formula & symmetry & method & result \\
\hline
PrScO3 & Pnma & DFT (r2SCAN) & n(Pr 5d) per atom summed over filled states 1.2; occupied Pr 5d band center relative to the valence band maximum -2.09 eV; n(Sc 3d) per atom summed over filled states 1.2; occupied Sc 3d band center relative to the valence band maximum -2.12 eV; n(O 2p) per atom summed over filled states 4.9; occupied O 2p band center relative to the valence band maximum -1.51 eV \\
calcium bismuth scandium oxide (Ca$_2$BiScO$_6$) & P2$_1$/c, #14 & DFT (r2SCAN) & n(Bi 6s) per atom summed over filled states 0.9; occupied Bi 6s band center relative to the valence band maximum -8.15 eV; n(Bi 6p) per atom summed over filled states 1.1; occupied Bi 6p band center relative to the valence band maximum -3.58 eV; n(Sc 3d) per atom summed over filled states 1.2; occupied Sc 3d band center relative to the valence band maximum -2.03 eV \\
strontium rhodium arsenide (Sr$_2$RhAs$_2$) & C2/m, #12 & r²SCAN+rVV10 & n(Rh 4d) per atom summed over filled states 8.5; occupied Rh 4d band centre relative to E$_F$ -2.55 eV; n(As 4s) per atom summed over filled states 1.7; occupied As 4s band centre relative to E$_F$ -10.71 eV; n(As 4p) per atom summed over filled states 4.2; occupied As 4p band centre relative to E$_F$ -2.64 eV \\
V5Ge2As & I4/mcm & DFT (r2SCAN) & n(V 3d) per atom summed over filled states 4.1; occupied V 3d band centre relative to E$_F$ -2.12 eV; n(Ge 4s) per atom summed over filled states 1.3; occupied Ge 4s band centre relative to E$_F$ -10.08 eV; n(Ge 4p) per atom summed over filled states 3.1; occupied Ge 4p band centre relative to E$_F$ -4.28 eV \\
rubidium zinc indium arsenide (RbZnInAs$_2$) & C2/m, #12 & r²SCAN+rVV10 & n(In 5p) per atom summed over filled states 1.8; n(As 4s) per atom summed over filled states 1.7; occupied As 4s band center relative to the valence band maximum -10.36 eV; n(As 4p) per atom summed over filled states 4.2; occupied As 4p band center relative to the valence band maximum -2.34 eV \\
NbCoPt2 & P4/mmm & DFT (r2SCAN) & n(Nb 4d) per atom summed over filled states 4.2; occupied Nb 4d band centre relative to E$_F$ -3.67 eV; n(Co 3d) per atom summed over filled states 7.8; occupied Co 3d band centre relative to E$_F$ -2.39 eV; n(Pt 5d) per atom summed over filled states 8.8; occupied Pt 5d band centre relative to E$_F$ -4.51 eV \\
lanthanum manganese iron oxide (La$_2$MnFeO$_6$) & C2/m, #12 & r²SCAN+U & n(Fe 3d) per atom summed over filled states 5.6; occupied Fe 3d band center relative to the valence band maximum -6.66 eV; n(O 2p) per atom summed over filled states 5.0; occupied O 2p band center relative to the valence band maximum -3.60 eV \\
potassium thallium lead oxide (K$_3$Tl$_3$PbO$_8$) & R$\bar{3}$m, #166 & DFT (r2SCAN) & n(K 3p) per atom summed over filled states 5.9; occupied K 3p band center relative to the valence band maximum -12.03 eV; n(Tl 6s) per atom summed over filled states 0.8; occupied Tl 6s band center relative to the valence band maximum -4.73 eV; n(Tl 6p) per atom summed over filled states 0.7; occupied Tl 6p band center relative to the valence band maximum -2.30 eV \\
Au-In-Al compound Au$_6$InAl & C2/m, #12 & DFT (r2SCAN) & n(Al 3p) per atom summed over filled states 2.3; occupied Al 3p band centre relative to E$_F$ -4.59 eV \\
chromium rhodium arsenide (CrRh$_3$As$_4$) & Pm, #6 & DFT (r2SCAN) & n(Cr 3d) per atom summed over filled states 5.1; occupied Cr 3d band centre relative to E$_F$ -2.33 eV; n(Rh 4d) per atom summed over filled states 8.2; occupied Rh 4d band centre relative to E$_F$ -3.28 eV; n(As 4s) per atom summed over filled states 1.6; occupied As 4s band centre relative to E$_F$ -12.12 eV \\
CaNNbO$_2$ & P2$_1$/c, #14 & DFT (r2SCAN) & n(Nb 4d) per atom summed over filled states 2.7; occupied Nb 4d band center relative to the valence band maximum -4.34 eV; n(O 2p) per atom summed over filled states 5.0; occupied O 2p band center relative to the valence band maximum -4.05 eV; n(N 2p) per atom summed over filled states 4.3; occupied N 2p band center relative to the valence band maximum -1.83 eV \\
F$_6$O$_4$PbZr$_3$ & Fm$\bar{3}$m, #225 & DFT (r2SCAN) & n(Pb 6s) per atom summed over filled states 1.9; occupied Pb 6s band center relative to the valence band maximum -5.83 eV; n(Pb 6p) per atom summed over filled states 0.7; occupied Pb 6p band center relative to the valence band maximum -4.17 eV; n(Zr 4d) per atom summed over filled states 1.6; occupied Zr 4d band center relative to the valence band maximum -4.79 eV \\
lead titanium oxide (Pb$_8$Ti$_8$O$_{23}$) & Pm, #6 & r²SCAN+U & n(O 2p) per atom summed over filled states 4.9; occupied O 2p band center relative to the valence band maximum -5.02 eV \\
BiGeO$_6$Rh & P$\bar{3}$1c, #163 & DFT (r2SCAN) & n(Bi 6s) per atom summed over filled states 1.8; occupied Bi 6s band centre relative to E$_F$ -8.74 eV; n(Bi 6p) per atom summed over filled states 1.2; occupied Bi 6p band centre relative to E$_F$ -4.64 eV; n(Rh 4d) per atom summed over filled states 6.8; occupied Rh 4d band centre relative to E$_F$ -3.99 eV \\
FeH$_2$Li$_3$O$_{10}$P$_2$V & P1, #1 & r²SCAN+U & n(P 3p) per atom summed over filled states 1.1; occupied P 3p band center relative to the valence band maximum -7.09 eV; n(O 2p) per atom summed over filled states 5.1; occupied O 2p band center relative to the valence band maximum -4.82 eV \\
FeC$_4$O$_4$·2H$_2$O & R$\bar{3}$, #148 & r²SCAN+U+rVV10 & n(Fe 3d) per atom summed over filled states 6.1; occupied Fe 3d band center relative to the valence band maximum -3.59 eV; n(H 1s) per atom summed over filled states 0.4; occupied H 1s band center relative to the valence band maximum -9.17 eV; n(C 2p) per atom summed over filled states 2.2; occupied C 2p band center relative to the valence band maximum -7.11 eV \\